First-principles data

Calculations on MgZrZn [P4/nmm] (+2.4% biaxial strain in the (001) plane) with HSE12s (remark: without LO-TO splitting) yield a top zone-centre optical mode of 250 1/cm.
With PET-OMAD-S (machine-learned potential), we obtain for intermetallic TaRh2Zn [I4/mmm] (remark: without LO-TO splitting) a top zone-centre optical mode of 211 1/cm.
With PBEsol, we obtain for GeSi5 [Imm2] (remark: without LO-TO splitting) a top zone-centre optical mode of 499 1/cm.
Calculations on intermetallic CaZrTiPt2 [I-4m2] with PBEsol (remark: without LO-TO splitting) yield a top zone-centre optical mode of 266 1/cm.
Calculations on Ca2SrSn2O7 (calcium strontium tin oxide) [I4/mmm] with r²SCAN (remark: without LO-TO splitting) yield a top zone-centre optical mode of 739 1/cm.
Calculations on intermetallic MgYIr2Ga2 [P-3m1] (-1% biaxial strain in the (0001) plane) with MACE-MPA-0 (machine-learned potential) (remark: without LO-TO splitting) yield a top zone-centre optical mode of 268 1/cm.
With PBEsol, we obtain for Hf2Ge (hafnium germanide) [I4/mcm] (-1% biaxial strain in the (001) plane) (remark: without LO-TO splitting) a top zone-centre optical mode of 260 1/cm.
With PBEsol, we obtain for In5AlAs2Sb4 [P3m1] (+2% biaxial strain in the (0001) plane, other dimensions held) (remark: without LO-TO splitting) a top zone-centre optical mode of 326 1/cm.